When Rb₂O₂ (P6₂, hexagonal) (start: HSE06) is calculated with GW (G0W0@HSE06), the calculated energy gap is 3.61 eV.